DFT results

compound, symmetry, functional, V–neighbour distance averaged over the 8 closest atoms [Å]
V2Rh, C2/m, r²SCAN, 2.578